{"compound": "LaAc3Cr4O12", "space_group": "Pm", "method": "r2SCAN+U", "absolute local spin moment on Cr including SOC [Bohr magnetons]": 2.36}
{"compound": "Ag₃PuCl₈", "space_group": "C2/m, no. 12", "method": "r2SCAN+rVV10", "absolute local spin moment on Ag including SOC [Bohr magnetons]": 0.15, "absolute local spin moment on Pu including SOC [Bohr magnetons]": 3.69, "net spin magnetisation including spin-orbit coupling [μB per formula unit]": 2.86}
{"compound": "TaCrGe", "space_group": "P-62m, no. 189", "method": "r²SCAN", "absolute local spin moment on Ta including SOC [Bohr magnetons]": 0.28, "absolute local spin moment on Cr including SOC [Bohr magnetons]": 2.51, "net spin magnetisation including spin-orbit coupling [μB per formula unit]": 2.33}
{"compound": "CrGeTe₃", "space_group": "R-3, no. 148", "method": "r2SCAN+rVV10", "absolute local spin moment on Cr including SOC [Bohr magnetons]": 3.20, "net spin magnetisation including spin-orbit coupling [μB per formula unit]": 3.01}
{"compound": "Ca₂FeTa₂O₈", "space_group": "C2/c, no. 15", "method": "r2SCAN+U", "absolute local spin moment on Fe including SOC [Bohr magnetons]": 3.42, "net spin magnetisation including spin-orbit coupling [μB per formula unit]": 4.00}
{"compound": "AuSb₂Xe₂F₁₂", "space_group": "P-1, no. 2", "method": "r2SCAN+rVV10", "absolute local spin moment on Au including SOC [Bohr magnetons]": 0.48}
{"compound": "Cs₂BaU₂O₇", "space_group": "I4/mmm, no. 139", "method": "r2SCAN+U", "absolute local spin moment on U including SOC [Bohr magnetons]": 0.80}
{"compound": "MnGa₂PoO₈", "space_group": "Cmmm, no. 65", "method": "r²SCAN", "absolute local spin moment on Mn including SOC [Bohr magnetons]": 2.48}
{"compound": "Sc₄Sb₂N", "space_group": "I4/mmm, no. 139", "method": "r²SCAN", "absolute local spin moment on Sc including SOC [Bohr magnetons]": 0.17, "net spin magnetisation including spin-orbit coupling [μB per formula unit]": 1.41}
{"compound": "Na3PuS4", "space_group": "P2/c", "method": "r²SCAN", "absolute local spin moment on Pu including SOC [Bohr magnetons]": 3.25, "absolute local spin moment on S including SOC [Bohr magnetons]": 0.13, "net spin magnetisation including spin-orbit coupling [μB per formula unit]": 2.87}
{"compound": "Na2PuCuSb2", "space_group": "Pmc21", "method": "r2SCAN+rVV10", "absolute local spin moment on Pu including SOC [Bohr magnetons]": 4.75}
{"compound": "EuMg₅Sb₄", "space_group": "P-3m1, no. 164", "method": "r2SCAN+rVV10", "absolute local spin moment on Eu including SOC [Bohr magnetons]": 6.86, "net spin magnetisation including spin-orbit coupling [μB per formula unit]": 6.97}
{"compound": "C₄H₁₂ORe", "space_group": "C2/c, no. 15", "method": "r2SCAN+rVV10", "absolute local spin moment on Re including SOC [Bohr magnetons]": 0.36}
{"compound": "PaVO₄F", "space_group": "C2/m, no. 12", "method": "r²SCAN", "absolute local spin moment on V including SOC [Bohr magnetons]": 0.63}
{"compound": "EuAcMg₂", "space_group": "P4/mmm, no. 123", "method": "r²SCAN", "absolute local spin moment on Eu including SOC [Bohr magnetons]": 7.01}
{"compound": "Pa₂ZnAl₃", "space_group": "P6₃/mmc, no. 194", "method": "r²SCAN", "absolute local spin moment on Pa including SOC [Bohr magnetons]": 0.39, "net spin magnetisation including spin-orbit coupling [μB per formula unit]": 1.11}
{"compound": "Ni5Pt6Ge", "space_group": "Immm", "method": "r²SCAN", "absolute local spin moment on Pt including SOC [Bohr magnetons]": 0.27, "net spin magnetisation including spin-orbit coupling [μB per formula unit]": 5.74}
{"compound": "CrNi₂Ir", "space_group": "I-4m2, no. 119", "method": "r²SCAN", "absolute local spin moment on Cr including SOC [Bohr magnetons]": 2.26}
{"compound": "K₂CrNp₂S₆", "space_group": "C2/m, no. 12", "method": "r2SCAN+rVV10", "absolute local spin moment on Cr including SOC [Bohr magnetons]": 2.89, "net spin magnetisation including spin-orbit coupling [μB per formula unit]": 9.74}
{"compound": "Rb₃AgPu₂O₉", "space_group": "P-3m1, no. 164", "method": "r²SCAN", "absolute local spin moment on Pu including SOC [Bohr magnetons]": 1.16}
{"compound": "Li₂MnPoO₆", "space_group": "Pnn2, no. 34", "method": "r²SCAN", "absolute local spin moment on Mn including SOC [Bohr magnetons]": 2.44}
{"compound": "Y₆RhBi₂", "space_group": "P-62m, no. 189", "method": "r2SCAN+rVV10", "absolute local spin moment on Rh including SOC [Bohr magnetons]": 0.16, "net spin magnetisation including spin-orbit coupling [μB per formula unit]": 3.39}
{"compound": "Fr5OsO6", "space_group": "C2/m", "method": "r²SCAN", "absolute local spin moment on Os including SOC [Bohr magnetons]": 0.37, "net spin magnetisation including spin-orbit coupling [μB per formula unit]": 0.93}
{"compound": "Na₂Cr₃Te₂Se₄", "space_group": "C2/m, no. 12", "method": "r²SCAN", "absolute local spin moment on Cr including SOC [Bohr magnetons]": 2.94, "absolute local spin moment on Te including SOC [Bohr magnetons]": 0.18, "absolute local spin moment on Se including SOC [Bohr magnetons]": 0.14, "net spin magnetisation including spin-orbit coupling [μB per formula unit]": 8.36}
{"compound": "ScCoIr2B", "space_group": "P4/mmm", "method": "r²SCAN", "absolute local spin moment on Co including SOC [Bohr magnetons]": 1.51, "net spin magnetisation including spin-orbit coupling [μB per formula unit]": 1.45}
{"compound": "MnSnTe4", "space_group": "P2/m", "method": "r2SCAN+rVV10", "absolute local spin moment on Mn including SOC [Bohr magnetons]": 3.68, "absolute local spin moment on Te including SOC [Bohr magnetons]": 0.12, "net spin magnetisation including spin-orbit coupling [μB per formula unit]": 3.06}
{"compound": "Zr₂Mn₂Sn", "space_group": "Cmmm, no. 65", "method": "r²SCAN", "absolute local spin moment on Mn including SOC [Bohr magnetons]": 3.46}
{"compound": "Tl₂CoGeO₆", "space_group": "R3, no. 146", "method": "r2SCAN+U", "absolute local spin moment on Co including SOC [Bohr magnetons]": 2.61}
{"compound": "Pd₄Pt₃Cu", "space_group": "C2/m, no. 12", "method": "r²SCAN", "absolute local spin moment on Pd including SOC [Bohr magnetons]": 0.00, "absolute local spin moment on Pt including SOC [Bohr magnetons]": 0.00, "net spin magnetisation including spin-orbit coupling [μB per formula unit]": 0.00}
{"compound": "CsNa2Pu2Br7", "space_group": "I4/mmm", "method": "r2SCAN+rVV10", "absolute local spin moment on Pu including SOC [Bohr magnetons]": 5.29, "net spin magnetisation including spin-orbit coupling [μB per formula unit]": 11.72}
{"compound": "VAuGa₂", "space_group": "P4/mmm, no. 123", "method": "r²SCAN", "absolute local spin moment on V including SOC [Bohr magnetons]": 1.81}
{"compound": "Rb4Np3PuS8", "space_group": "R-3m", "method": "r2SCAN+rVV10", "absolute local spin moment on Np including SOC [Bohr magnetons]": 3.48, "absolute local spin moment on Pu including SOC [Bohr magnetons]": 4.61, "net spin magnetisation including spin-orbit coupling [μB per formula unit]": 8.73}